compound & symmetry & case & functional & remark & result \\
\hline
amorphous SiO2 surface bearing 4.1 OH groups per nm² & - & reaction W(CO)6 → W(CO)5* + CO, 1.45 nm² supercell & r2SCAN+rVV10 & one patch of a glass that a learned potential made; the slab has a lower form & W-O distance of the bond formed in the reaction, in the product geometry 2.41 Å \\
InGaZnO4 quenched into the amorphous state at 3 K ps⁻¹ & - & Ga atom (bonded to 4 O at 1.80 to 1.91 Å), quenched structure 1, no defects & r²SCAN & such values missed their lab check; a learned potential made the glass & ⁷¹Ga NMR quadrupolar coupling parameter C_Q 24.3 MHz; quadrupolar asymmetry 0.40 \\
hydrogen-passivated Si(100)-2×1 surface with a single H on every dimer atom & - & Si atom (in C6H15O3Si; bonded to 3 O, and to Si of the surface) of the adsorbed product of the step Si-H* + Si(OEt)4 → Si-Si(OEt)3* + EtOH, areal coverage of 0.85 per square nanometer & r2SCAN on r2SCAN+rVV10 geometries & the product may have lower forms & Bader effective charge of silicon in the ground state 2.48 e; Bader atomic charge q(Si) in the core-hole final state, hole charge counted 2.12 e; extra electrons in the adsorbate's Bader volumes with the core hole relative to the ground state (overestimate of charge transfer) 0.86 \\
polar orthorhombic (Pca21) ZrO2 with Ge on 12.5% of the cation sites, with the dopants filling adjacent cation planes in turn, normal to the polar phase's a axis & - & stress-free, Zr28Ge4O64 cell & r2SCAN+rVV10 & not checked against measurements & mean optical dielectric constant 4.98 \\
zinc blende Al0.75Sc0.25N with Gd on 12.5% of the cation sites & - & stress-free, one quasi-random Al30Sc12Gd6N48 cell & r2SCAN+rVV10 & - & effective coordination number of N 3.7; mean bond length around N 1.968 Å \\
GaN (gallium mononitride) & - & Zn incorporated on the Ga sublattice, lowest-energy configuration for each charge state & DD-r2SCAN & not checked against measurements & Ω_rel at q = 0 2.3 Å3; slope of the defect formation energy versus biaxial strain in the (001) plane (tensile positive) for charge state 0 -24 meV/%; strain derivative of the defect formation energy for uniaxial stress along [100] (tensile strain positive), charge state 0, minimum over defect orientations -36 meV/%; maximum ∂E_form/∂ε over orientations, uniaxial tension along [100] with lateral relaxation, charge state 0 6 meV/% \\
AlMe3 adsorbed on fluorinated hexagonal La2O3(0001), with 15.0 F per nm² & - & coverage 0.83 × 10¹⁴ cm⁻², molecular state & HSE06-D3//r2SCAN+rVV10 & not checked against measurements; one of several forms of this termination; counts from the monomer, though the vapour can be largely dimers; the surface is metastable, as it has a lower form & E_ad (negative values indicate attraction to the surface) -1.51 eV \\
adsorbed W2 cluster on otherwise adsorbate-free wurtzite ZnO(10-10) & - & most favorable lying-down configuration & r2SCAN+rVV10 & - & minimum W-W interatomic distance in the cluster 2.25 Å; d_min(O_surf) 1.95 Å; cluster charge by Bader (QTAIM) partitioning 0.89 e; m_s of the cluster (Hirshfeld, net) 0.0 μB; cluster–support adhesion energy, E_adh (gas-phase cluster fixed in the adsorbed geometry as reference, positive for binding) 5.19 eV \\
freestanding ZrO2 membrane with (100) faces and 6 cation layers, derived from the polar oIII polymorph (Pca2_1) & - & polar axis c, 1×2 cell, bare, doped with 1 Al for Zr and 1 interstitial H per 51 Å² cell, dopants in the second cation layer & one-shot HSE06 on r2SCAN+rVV10 orbitals and geometries & not checked against measurements; the doped film is only metastable & Al dopant formation energy with α-Al2O3 and H2O as sources and monoclinic ZrO2 as sink 0.430 eV per Al \\
a free-standing (011) film of 8 cation layers cut from polar orthorhombic (Pca21) HfO2 & - & polar axis c, with 1 × (O added as a peroxide) on each face per 37 Å² cell & r2SCAN+rVV10 & not checked against measurements; it may have no barrier to the lower form; only metastable & average Bader charge per cation in cation layer 7 from the P+ surface 2.66 e; average Bader charge per cation in cation layer 8 from the P+ surface 2.60 e \\
a-In–Ga–Zn–O with cation ratio In:Ga:Zn = 3:1:2 & - & O atom (bonded to 3 In and 1 Zn; 2.16 Å from the defect) at interstitial H (charge +1; as a hydroxyl; nearest metals Zn at 2.3 Å, Zn at 2.5 Å, Zn at 2.5 Å, In at 2.6 Å and In at 2.7 Å) & r²SCAN & such values missed their lab check; a learned potential made the glass; the sign means little, as η is near 1 & ¹⁷O QCC (C_Q) -2.66 MHz; quadrupolar asymmetry 0.96 \\
F-for-O substitution in amorphous In-Ga oxide with 1 In to every 2 Ga & - & O position, pre-defect bond distances (Å): 1.85 (Ga), 2.12 (In), 2.19 (In), 2.21 (Ga) & DD-PBE0 & a learned potential made the glass; not checked against measurements; one site in one model & energy of the oxygen vacancy filling reaction with half a molecule of F2 (defect charge 0 unfilled and +1 filled, Fermi level at the conduction band minimum, negative if favoured) -3.66 eV; energy of the oxygen vacancy filling reaction with half a molecule of F2 (defect charge +2 unfilled and +1 filled, Fermi level at the conduction band minimum, negative if favoured) -5.39 eV \\
reaction Ru(cyclo[C(CH2CH3)CCHCHCH])(dmpd)* → Ru(dmpd)* + cyclo[C(CH2CH3)CCHCHCH]* on Ru(10-15) & - & dmpd: 2,4-dimethylpentadienyl & optB88-vdW//rev-vdW-DF2 & this method puts whole depositions too far uphill & reaction energy at infinite separation of the adsorbed species -0.42 eV \\
p(2×2)-O/Ir(111) (0.25 ML, fcc hollow) & - & Pt atom (bonded to 8 C) of intact adsorbed Pt(MeCp)Me3, areal coverage of 0.98 per square nanometer & RPBE ΔSCF on r2SCAN+rVV10 geometries & not checked against measurements; less sure for a transition metal in a compound & core-level Pt 4f7/2 binding-energy shift (relative to Pt bonded to 8 C in gaseous Pt(MeCp)Me3, after adding the adsorbate-free surface's work function) -0.04 eV \\
the reaction Al(N(CH3)2)(acac)* → Al(N(CH3)2)* + acac* on Al/Ir-terminated IrAl(110) & - & acac: acetylacetonate & harmonic transition-state theory on r2SCAN+rVV10//rev-vdW-DF2 & the same calculation in rev-vdW-DF2 missed its lab check on barriers; the saddle has no imaginary mode on a rigid slab; the surface itself rearranges; a much lower path may exist; DFT didn't follow the whole path & log10 of the forward rate constant in s⁻¹ at 200 °C -6.6; log10 of the forward rate constant in s⁻¹ at 300 °C -3.4; log10 of the forward rate constant in s⁻¹ at 400 °C -1.2; log10 of the reverse reaction rate per site in s⁻¹ at unit coverages and 300 °C 5.3 \\
SiH2F* → SiHF* + H* on Ru/Si-terminated RuSi(110) with the CsCl structure & - & - & harmonic transition-state theory on r2SCAN+rVV10//rev-vdW-DF2 & the same calculation in rev-vdW-DF2 missed its lab check on barriers & log10 of the forward rate constant in s⁻¹ at 200 °C 7.2; log10 of the forward rate constant in s⁻¹ at 300 °C 8.4; log10 of the forward rate constant in s⁻¹ at 400 °C 9.2; log10 of the reverse reaction rate per site in s⁻¹ at unit coverages and 300 °C 10.3 \\
gas-phase reaction LaCp3 + NH3 → LaCp2(NH2) + CpH & - & - & ωB97M-V//PBE0-D3(BJ) & not checked against measurements & ΔH(298 K) of reaction 134.2 kJ/mol; ΔG (298 K, 1 bar) 114 kJ/mol; ΔG (500 K, 1 bar) 100 kJ/mol; ΔG (700 K, 1 bar) 85 kJ/mol \\
PbPd2La2 & P4/mbm & relaxed using the r2SCAN functional & HSE & - & product of bulk resistivity and electron mean free path for current along a, with constant mean free path 22.9 ×10⁻¹⁶ Ω m²; ρλ along the c axis at constant λ 17.6 ×10⁻¹⁶ Ω m²; ρ×λ figure of merit (constant mean free path, from the isotropic average of the conductivity tensor) 20.8 ×10⁻¹⁶ Ω m² \\
H interstitial in amorphous In-Ga-O (In:Ga = 2:1) & - & simulation cell of 180 atoms, sample ID 4, Fermi level at the conduction band bottom, energies vs. ½H2 & HSE06 (relaxed in HSE06) & a learned potential made the glass; not checked against measurements & site-minimum formation energy, charge +1 -1.11 eV; defect formation energy at the lowest-energy site (q = -1, only the hydride counted for q = -1) 0.55 eV \\
(Zn, Si)-codoped w-GaN with Zn on 4.17% and Si on 4.17% of cation sites & - & fully relaxed Ga44Zn2Si2N48 supercell, one special quasi-random structure & GGA-PBEsol & not checked against measurements & kt² 1.4 % \\
carbon–technetium neutral-atom pair in isolation & - & lowest potential curve found, separated-atom asymptote set to zero & scalar-relativistic r2SCAN & not checked against measurements & interaction energy at a separation of 0.15 Å 8533.4 eV; interaction energy at a separation of 0.2 Å 5020.2 eV; interaction energy at a separation of 0.25 Å 3215.2 eV; interaction energy at a separation of 0.3 Å 2119.3 eV; interaction energy at a separation of 0.35 Å 1439.9 eV; interaction energy at a separation of 0.4 Å 1009.5 eV \\
hydrogenated amorphous silicon carbonitride (SiCN:H) with 39% H (modelled as Si36N22C28H54) & - & reaction Si-N + H2S → Si-SH + H-N of one molecule with one Si-N bond, at one 1.81 Å bond picked as typical, with the attacked Si bonded to 1 H, 1 N and 2 C, and the leaving N to 3 Si at angles of 109° and 123° to the bond, with the molecule beside it, before it reacts & r2SCAN+rVV10 & the glass is a bond-switching model & net Bader charge of the silicon atom under attack 2.76 e; leaving N Bader charge -2.30 e; AIM charge on the sulfur atom from the reactant molecule 0.03 e; Bader charge on the transferred H atom -0.01 e \\
a-In–Ga–Zn–O with cation ratio In:Ga:Zn = 1:1:2 & - & Zn atom (bonded to 4 O at 1.89 to 2.22 Å), quenched structure 5, no defects & r2SCAN with semicore states & such values missed their lab check; a learned potential made the glass; the sign means little, as η is near 1 & ⁶⁷Zn NQCC (C_Q) -29.7 MHz \\
a-Al2O3/a-InGaZn4O7 stack & - & mean line of the regular Ga atoms inside the amorphous InGaZn4O7 in a stack & PBEsol on HSE06 geometries & one small model of the interface & std. dev. over atoms of the initial-state Ga 2p BE shift 0.23 eV \\